DFT results

* a-InGaZnO₄ at a low density of 4.75 g/cm³, O atom (bonded to 1 In, 1 Ga and 1 Zn; 3.56 Å from the defect) at interstitial H (charge +1; as a hydroxyl; nearest metals In at 2.7 Å, In at 2.8 Å, Zn at 2.9 Å, In at 3.2 Å and In at 3.6 Å): r2SCAN (remark: not checked against measurements; a learned potential made the glass; includes a lasting rearrangement of the glass; without the cell's charged background, about 0.2 eV higher per unit of positive charge; with the core hole its sign may differ) initial-state O 1s binding-energy shift (relative to its element's mean in the defect-free film) 0.22 eV, initial-state O 1s binding-energy shift (relative to the same atom without the defect) -0.12 eV
* amorphous indium zinc oxide with an atomic In:Zn ratio of 1:3, O atom (bonded to 1 In and 3 Zn; 3.96 Å from the defect) at an O vacancy holding two H (charge 0; as two H on metals; the missing O was bonded to 3 In and 1 Zn; nearest metals In at 2.1 Å, Zn at 2.1 Å, In at 2.2 Å, In at 2.6 Å and Zn at 2.9 Å): r2SCAN (remark: not checked against measurements; a learned potential made the glass; with the core hole its sign may differ) initial-state O 1s binding-energy shift (relative to its element's mean in the defect-free film) 0.07 eV, initial-state O 1s binding-energy shift (relative to the same atom without the defect) 0.05 eV
* amorphous In-Ga-Zn-O (In:Ga:Zn = 1:2:1), O atom (bonded to 1 In and 3 Zn; 3.43 Å from the defect) at an O vacancy (charge +2; the missing O was bonded to 2 Ga and 1 Zn; nearest metals Zn at 2.2 Å, Ga at 2.3 Å, Ga at 2.3 Å, Ga at 3.0 Å and Ga at 3.2 Å): r2SCAN (remark: not checked against measurements; a learned potential made the glass; without the cell's charged background, about 0.2 eV higher per unit of positive charge; with the core hole its sign may differ) initial-state O 1s binding-energy shift (relative to its element's mean in the defect-free film) 0.19 eV, initial-state O 1s binding-energy shift (relative to the same atom without the defect) 0.30 eV
* amorphous In-Ga-Zn-O (In:Ga:Zn = 2:1:1), O atom (neighbours Ga at 1.92 Å (which has 6 O), In at 2.01 Å (5 O), In at 2.06 Å (4 O); 3.33 Å from the defect) at an O vacancy holding one H (charge -1; as H on metal; the missing O was bonded to 3 In and 1 Zn; nearest metals Zn at 1.9 Å, In at 2.2 Å, In at 2.2 Å, In at 2.8 Å and Zn at 3.5 Å): r2SCAN (remark: not checked against measurements; a learned potential made the glass; it may ionize in a larger cell; metals trap two of the electrons, and in HSE06 such forms are almost never as stable as charge +1; without the cell's charged background, about 0.2 eV higher per unit of positive charge; with the core hole its sign may differ) initial-state O 1s binding-energy shift (relative to its element's mean in the defect-free film) -0.25 eV, initial-state O 1s binding-energy shift (relative to the same atom without the defect) -0.21 eV
* amorphous In-Ga-Zn-O (In:Ga:Zn = 4:2:3), O atom (bonded to 1 In, 1 Ga and 1 Zn; 2.93 Å from the defect) at an O vacancy holding one H (charge -1; as H on metal; the missing O was bonded to 1 In, 1 Ga and 1 Zn; nearest metals Zn at 1.8 Å, In at 1.8 Å, In at 2.8 Å, In at 2.9 Å and Ga at 3.1 Å): r2SCAN (remark: not checked against measurements; a learned potential made the glass; metals trap two of the electrons, and in HSE06 such forms are almost never as stable as charge +1; without the cell's charged background, about 0.2 eV higher per unit of positive charge; with the core hole its sign may differ) initial-state O 1s binding-energy shift (relative to its element's mean in the defect-free film) 0.04 eV, initial-state O 1s binding-energy shift (relative to the same atom without the defect) 0.17 eV
* amorphous In-Ga-Zn-O (In:Ga:Zn = 4:1:1), O atom (bonded to 3 In and 1 Zn; 3.45 Å from the defect) at interstitial H (charge +1; as a hydroxyl; nearest metals Zn at 2.2 Å, Zn at 2.3 Å, In at 2.7 Å, In at 2.7 Å and In at 2.8 Å): r2SCAN (remark: not checked against measurements; a learned potential made the glass; includes a lasting rearrangement of the glass; without the cell's charged background, about 0.2 eV higher per unit of positive charge; with the core hole its sign may differ) initial-state O 1s binding-energy shift (relative to its element's mean in the defect-free film) 0.23 eV, initial-state O 1s binding-energy shift (relative to the same atom without the defect) -0.06 eV
* amorphous In-Ga-Zn-O (In:Ga:Zn = 1:3:2), O atom (bonded to 1 In, 1 Ga and 1 Zn; 3.25 Å from the defect) at interstitial H (charge +1; as a hydroxyl; nearest metals Ga at 2.3 Å, Zn at 2.4 Å, Zn at 2.7 Å, Zn at 2.7 Å and Ga at 3.2 Å): r2SCAN (remark: not checked against measurements; a learned potential made the glass; without the cell's charged background, about 0.2 eV higher per unit of positive charge; with the core hole its sign may differ) initial-state O 1s binding-energy shift (relative to its element's mean in the defect-free film) -0.09 eV, initial-state O 1s binding-energy shift (relative to the same atom without the defect) 0.07 eV
* amorphous In-Ga-Zn-O (In:Ga:Zn = 3:2:1), O atom (bonded to 3 In and 1 Ga; 3.02 Å from the defect) at interstitial H (charge +1; as a hydroxyl; nearest metals Ga at 2.4 Å, In at 2.6 Å, In at 2.9 Å, In at 2.9 Å and In at 3.1 Å): r2SCAN (remark: not checked against measurements; a learned potential made the glass; includes a lasting rearrangement of the glass; without the cell's charged background, about 0.2 eV higher per unit of positive charge; with the core hole its sign may differ) initial-state O 1s binding-energy shift (relative to its element's mean in the defect-free film) -0.16 eV, initial-state O 1s binding-energy shift (relative to the same atom without the defect) 0.15 eV
* amorphous In-Ga-Zn-O (In:Ga:Zn = 2:1:2), O atom (bonded to 3 In and 1 Zn; 2.66 Å from the defect) at an O vacancy (charge 0; the missing O was bonded to 3 In and 1 Ga; nearest metals Ga at 1.6 Å, In at 1.9 Å, In at 2.4 Å, In at 2.4 Å and Ga at 3.5 Å): r2SCAN (remark: not checked against measurements; a learned potential made the glass; with the core hole its sign may differ) initial-state O 1s binding-energy shift (relative to its element's mean in the defect-free film) 0.88 eV, initial-state O 1s binding-energy shift (relative to the same atom without the defect) 0.38 eV
* amorphous In-Zn oxide (In:Zn = 1:1), O atom (bonded to 1 In and 3 Zn; 3.41 Å from the defect) at interstitial H (charge -1; as H on metal; nearest metals Zn at 1.8 Å, In at 1.9 Å, Zn at 2.0 Å, Zn at 3.0 Å and In at 3.1 Å): r2SCAN (remark: not checked against measurements; a learned potential made the glass; it may ionize in a larger cell; usually not the lowest form at this charge; without the cell's charged background, about 0.2 eV higher per unit of positive charge; with the core hole its sign may differ) initial-state O 1s binding-energy shift (relative to its element's mean in the defect-free film) 0.00 eV, initial-state O 1s binding-energy shift (relative to the same atom without the defect) 0.07 eV
* amorphous In-Ga-Zn-O (In:Ga:Zn = 2:2:1), O atom (bonded to 1 In, 2 Ga and 1 Zn; 3.31 Å from the defect) at interstitial H (charge -1; as H on metal; nearest metals Ga at 1.7 Å, Zn at 1.7 Å, In at 3.0 Å, Ga at 3.0 Å and In at 3.2 Å): r2SCAN (remark: not checked against measurements; a learned potential made the glass; usually not the lowest form at this charge; includes a lasting rearrangement of the glass; without the cell's charged background, about 0.2 eV higher per unit of positive charge; with the core hole its sign may differ) initial-state O 1s binding-energy shift (relative to its element's mean in the defect-free film) 0.22 eV, initial-state O 1s binding-energy shift (relative to the same atom without the defect) 0.00 eV
* amorphous In2O3, O atom (bonded to 5 In; to 4 In without the defect; 2.83 Å from the defect) at an O vacancy (charge +2; the missing O was bonded to 4 In; nearest metals In at 2.1 Å, In at 2.2 Å, In at 2.3 Å, In at 2.7 Å and In at 3.5 Å): r2SCAN (remark: not checked against measurements; a learned potential made the glass; the structure isn't a minimum in HSE06; includes a lasting rearrangement of the glass; without the cell's charged background, about 0.2 eV higher per unit of positive charge; with the core hole its sign may differ) initial-state O 1s binding-energy shift (relative to its element's mean in the defect-free film) 0.60 eV, initial-state O 1s binding-energy shift (relative to the same atom without the defect) 0.11 eV